Calculations on aluminum-site cadmium (Cd(Al)) (next to 6 Al and 8 Ru) in Ru-Pt-Al compound Ru₃PtAl₄ [Pmmm, #47] (1 of 16 replaced) with HSE yield a density of states within about 0.4 eV of the Fermi energy of 0.319 states/eV per atom.
Calculations on the (100) surface plane of Y-Sc-Sn compound YScSn [P4/nmm, #129] (thickness t = 10.9 Å) with GGA-PBEsol yield a surface energy γ of 1.4 J/m².
With r²SCAN, we obtain for Cu₂HgGeTe₂S₂ [Fmm2, #42] a formation enthalpy of -0.2 eV per atom.
Calculations on strontium-site europium (Eu(Sr)) (14-fold site) in Sr-Bi compound Sr₅Bi₃ [P6₃/mcm, #193] (1 of 20 replaced) with r²SCAN (remark: doubtful: the cells may be in different spin or electronic states, so their differences needn't come from the stated change) yield a substitutional energy of -0.4 eV.
Calculations on Pb7Ga2 [P-31m] with OFR2 yield a density of states within about 0.4 eV of the Fermi energy of 0.475 states/eV per atom.
Calculations on the (001) surface of Ca3Mg2In2 [Immm] (10.5 Å film) with GGA-PBEsol yield a work function of 2.6 eV.
Calculations on a neutral missing vanadium atom (Va(V)) (10-fold site) in zirconium titanium vanadium silicide (ZrTiV₂Si₈) [P1, #1] (36-site supercell, all Δμ = 0 relative to the elemental phases) with HSE (remark: doubtful: it includes the strain energy of another functional's geometry) yield a defect formation energy of 1.6 eV.
With GGA-PBEsol, we obtain for the (10-10) surface plane of Yb-Ni-Al compound YbNiAl [P-62m, #189] (thickness t = 22.8 Å) (remark: doubtful) a density of states within about 0.2 eV of the Fermi energy of 1.557 states/eV per atom.
With LDA, we obtain for Se substituting for Br (4-fold site) in CsBr3 [Pnma] (1 in 24) a total magnetic moment per cell of 1 μB and a maximum site-projected spin moment of 0.448 μB.
With GGA-PBEsol, we obtain for the Mn-Fe-Co-Ni compound MnFe₅CoNi₅ [P4mm, #99] a formation enthalpy of 0.0 eV per atom.
Calculations on a neutral Pd vacancy (next to 8 Pd and 4 Ta) in TaPd7 [C2/m] (32-atom cell, Pd-rich) with HSE (remark: doubtful: it includes the strain energy of another functional's geometry) yield a defect formation energy of 1.9 eV.
Calculations on the (0001) surface plane of U-Pt compound UPt₃ [P6₃/mmc, #194] (thickness t = 5.0 Å) with r²SCAN (remark: doubtful) yield a work function of 4.4 eV.
Calculations on a (010)-oriented SrTeO₄ surface [P2/c, #13] (thickness t = 18.1 Å) with PBEsol+D3 yield a computed energy band gap of 1.9 eV.
With r2SCAN+D3(BJ), we obtain for silicon-site niobium (Nb(Si)) (site 3 of 5) in SiC [P3m1, #156] (1 of 35 replaced) a total magnetic moment per cell of 1 μB and a maximum site-projected spin moment of 0.424 μB.
With r²SCAN, we obtain for a neutral missing yttrium atom (v(Y)) (site 2 of 2) in calcium yttrium hafnium phosphide (CaY₂HfP₄) [P2/m, #10] (32-site supercell, all Δμ = 0 relative to the elemental phases) a defect formation energy of 7.7 eV.
Calculations on nickel-site iron (Fe(Ni)) in Co-Ni-Sn compound CoNi₂Sn₄ [R-3m, #166] (1 of 8 replaced) with r²SCAN (remark: doubtful) yield a substitutional energy of 0.6 eV.